Task: estimate the PET-MAD-S 1.6 (machine-learned potential) result for Bi2 Sr3 (R-3c, #167).
Answer: elastic-constant Debye temperature T_D 153.7 K

Task: estimate the PBEsol result for Sr2CuAuO4 (C2/m).
Answer: elastic-constant Debye temperature T_D 299.1 K

Task: estimate the PBEsol result for Ba3Zn2Sn4 (C2/m).
Answer: elastic-constant Debye temperature T_D 226.6 K

Q: What does SG4 give for Al1 As1 Ga1 Sb1 (Pmc21, #26)?
A: The elastic-constant Debye temperature T_D is 294.1 K.

Task: estimate the PBEsol result for Cd1 Ge1 S4 Tl2 (I-42m, #121).
Answer: elastic-constant Debye temperature T_D 164.6 K

Task: estimate the SOGGA result for As1 Ba4 Br5 (Immm, #71).
Answer: elastic-constant Debye temperature T_D 156.6 K

Q: What does PBEsol give for Cd1 Hg1 Mg1 S3 (C2221, #20)?
A: The elastic-constant Debye temperature T_D is 214.1 K.

Task: estimate the PBEsol result for NbCrMo4 (Cmmm).
Answer: elastic-constant Debye temperature T_D 460.8 K

Q: What does PET-OMat-S (machine-learned potential) give for Co2 Fe1 Rh1 (I4/mmm, #139)?
A: The elastic-constant Debye temperature T_D is 398.0 K.

Q: What does r2SCAN give for Mg5Sc3 (Cmmm)?
A: The elastic-constant Debye temperature T_D is 417.0 K.

Q: What does PBEsol give for Bi2 Hf3 Sb1 (Cmcm, #63)?
A: The elastic-constant Debye temperature T_D is 251.6 K.

Task: estimate the r2SCAN result for Co1 Mo3 Rh4 (Cmm2, #35).
Answer: elastic-constant Debye temperature T_D 425.6 K

Task: estimate the PBEsol result for Fe2 Nb1 Zr2 (Immm, #71).
Answer: elastic-constant Debye temperature T_D 261.5 K

Q: What does PBEsol give for MgScZr (I4mm)?
A: The elastic-constant Debye temperature T_D is 345.2 K.

Task: estimate the r2SCAN result for Al2 Ga3 Zr3 (Pmmm, #47).
Answer: elastic-constant Debye temperature T_D 419.5 K

Task: estimate the PBEsol result for Al1 Re5 (Cmmm, #65).
Answer: elastic-constant Debye temperature T_D 263.2 K

Q: What does PBEsol give for Hf1 U2 (P6/mmm, #191)?
A: The elastic-constant Debye temperature T_D is 288.8 K.

Q: What does r2SCAN give for CoMn (Pnma)?
A: The elastic-constant Debye temperature T_D is 658.2 K.

Task: estimate the PBEsol result for Ca1 Ni1 Pd1 (Imma, #74).
Answer: elastic-constant Debye temperature T_D 340.6 K

Task: estimate the PBEsol result for Cd1 Hg2 Mg1 Te4 (Pmm2, #25).
Answer: elastic-constant Debye temperature T_D 148.7 K

Q: What does r2SCAN give for Lu1 O6 Sb1 Sr2 (C2/m, #12)?
A: The elastic-constant Debye temperature T_D is 458.2 K.

Q: What does PBEsol give for V3W6Mo2 (C2/m)?
A: The elastic-constant Debye temperature T_D is 397.1 K.

Q: What does PBEsol give for O7 P2 Zn2 (P21/c, #14)?
A: The elastic-constant Debye temperature T_D is 507.9 K.

Q: What does PBEsol give for Re2SiGe (P21)?
A: The elastic-constant Debye temperature T_D is 359.0 K.